First-principles data

| Formula | Space group | Case | Method | Remark | Result |
|---|---|---|---|---|---|
| Hg3Pb2S4Se | R3m | - | HSE06 | - | calculated Eg^dir 0.561 eV |
| CaCrGe2Ir | I-4m2 | - | HISS | - | N(E) within ~0.2 eV of EF 0.228 states/eV per atom; spin polarisation in the vicinity of the Fermi level -10.48 %; largest single-site spin moment (m_max) 3.458 Bohr magnetons |
| C3N3Ta4V2 | P3m1 | - | PET-OMat-S (machine-learned potential) | - | enthalpy of formation -0.7 eV/atom |
| PbTe2Zn | R3m | +2% biaxial strain parallel to (0001) | rVV10 | without LO-TO splitting | highest Γ-point phonon frequency 181 cm-1 |
| AsF4Rb | C2 | - | PBEsol | - | bulk modulus 16 GPa |
| AgMnTe4Tl2 | I-42m | - | HSE12s | - | volume per atom 37 Å³ per atom |
| N3Zr4 | R3m | +1.6% biaxial strain parallel to (0001) | r²SCAN | doubtful: the average over energy may be far from the value at the Fermi level itself, and can even change the other way | N(E) within ~0.2 eV of EF 0.655 states/eV per atom |
| As4MgSn2Zn | Aem2 | - | SevenNet-0 (machine-learned potential) | - | Hill-averaged shear modulus GH 15.52 GPa; Young's modulus (Voigt–Reuss–Hill average) 41.90 GPa; maximum phonon frequency at Γ (simulation cell) 271.3 cm-1; energy per atom referenced to the I-4 atomic arrangement 20.67 meV atom⁻¹; ν (Hill average) 0.350; longitudinal wave velocity of the polycrystalline aggregate 3.780 km/s |
| C9H5N | P-1 | +0.75% biaxial strain in the (001) plane | rVV10 | - | hole effective mass (harmonic mean over directions) 2.650 mₑ; E(ε) − E(0) 0.073 meV atom⁻¹; average in-plane stress (σxx + σyy)/2 (tensile > 0) 0.144 GPa |
| MnGeO2 | Cmc21 | -1% biaxial strain in the (010) plane | r2SCAN+rVV10 | doubtful | hole effective mass (harmonic mean over directions) 1.901 mₑ |
| BaGa2O6Sn | P4/mmm | - | MS-PBEl | - | enthalpy of formation -1.5 eV/atom |
| AlAuCo | F-43m | - | r²SCAN | not the ground state | N(E) within ~0.2 eV of EF 0.822 states/eV per atom; mean carrier speed at the Fermi energy 4.086 10⁵ m/s; spin polarisation in the vicinity of the Fermi level -55.66 %; largest single-site spin moment (m_max) 2.002 Bohr magnetons |
| Se5Ta | Cmcm | -1% biaxial strain parallel to (100) | HSE06+D3(BJ) | - | volume per atom 23 Å³ per atom |
| AgCo2GaTe4 | I-42m | - | r²SCAN | not the ground state; doubtful | volumetric mass density 6.418 g/cm³; avg. NN distance rNN 2.512 angstrom; cell parameter a 6.001 angstrom; unit-cell parameter c 11.58 angstrom; ⟨d⟩ from the Co site to its 4 NNs 2.448 angstrom |
| BLiSe2 | I-42d | -1.5% [001] uniaxial strain, lateral dimensions fixed | DD-r2SCANH | - | calculated Eg 3.2 eV |
| Ag2GdIn | Fm-3m | [110], [001] shear strain component = +6.75% | PBEsol | - | avg. NN distance rNN 2.880 angstrom; minimum first-shell distance around Gd 2.948 angstrom; longest Gd–X distance (X = first-shell neighbor) 3.030 angstrom |
| Fe2GaInMn4 | Pmmm | - | PET-OMat-S (machine-learned potential) | - | bulk modulus 55 GPa |
| CuS2F | C2221 | - | SevenNet-0 (machine-learned potential) | without LO-TO splitting | highest Γ-point phonon frequency 496 cm-1 |
| MgCd3Se3Te | P3m1 | - | HLE16 | - | hole effective mass (harmonic mean over directions) 0.502 mₑ |
| MnFeGe2 | P4/mmm | P4/mmm order with 67% unlike pairs | PBEsol | - | cell parameter a 4.071 angstrom; unit-cell parameter c 2.859 angstrom; volumetric mass density 8.972 g/cm³; avg. NN distance rNN 2.487 angstrom |
| HfIr4TiZn2 | I-4m2 | - | r²SCAN | - | volume per atom 15 Å³ per atom |
| AlNi2V | P4/mmm | -2% biaxial strain parallel to (001) | HISS | - | N(E) within ~0.2 eV of EF 0.546 states/eV per atom; mean carrier speed at the Fermi energy 4.377 10⁵ m/s; E(ε) − E(0) 2.640 meV atom⁻¹; average in-plane stress (σxx + σyy)/2 (tensile > 0) -2.381 GPa |
| AlCFe2Ru | P4/mmm | ↑↑↓ | PBEsol | - | N(E) within ~0.4 eV of EF 0.897 states/eV per atom; spin polarisation in the vicinity of the Fermi level -12.30 %; largest single-site spin moment (m_max) 1.260 Bohr magnetons; relative energy ΔE (FM start = 0) 0.123 meV per Fe atom |
| O6ScTaZr | P-31c | - | SevenNet-0 (machine-learned potential) | - | bulk modulus 152 GPa |
| InNbO4 | P2/c | +1.5% uniaxial strain along [010], other dimensions held | evGW@r2SCAN | - | threshold energy for strong absorption (10 per micrometer) 5.732 eV; spectral reflectance at 589 nm 12.57 %; n(589 nm) 2.099; extinction coefficient at 589 nm 0.000; n(193 nm) 3.216; extinction coefficient at 193 nm 0.898 |
| CMoNZr | R3m | - | PBEsol | - | enthalpy of formation -0.8 eV/atom |
| InLiNiZr | P4/nmm | - | PBEsol | - | volume per atom 16 Å³ per atom |
| La4NiPdN4 | Cmmm | +3.6% biaxial strain in the (001) plane | r²SCAN | - | volume per atom 18 Å³ per atom |
| TiRh7 | Fm-3m | +2% biaxial strain in the (110) plane | r²SCAN | - | volumetric mass density 11.22 g/cm³; avg. NN distance rNN 2.664 angstrom; minimum first-shell distance around Ti 2.664 angstrom; longest Ti–X distance (X = first-shell neighbor) 2.747 angstrom; (110) out-of-plane strain -1.081 % |
| Ir2TiVY | I-4m2 | - | PBEsol | - | enthalpy of formation -0.7 eV/atom |
| Fe7Mn3Ni2Pd2 | P4mm | - | r²SCAN | - | N(E) within ~0.4 eV of EF 0.525 states/eV per atom; spin polarisation in the vicinity of the Fermi level -10.71 % |
| CaGe3Te4 | Pm | - | MACE-MPA-0 (machine-learned potential) | - | lowest Γ-point phonon frequency excluding acoustic modes (imaginary reported as negative) 27.44 cm-1 |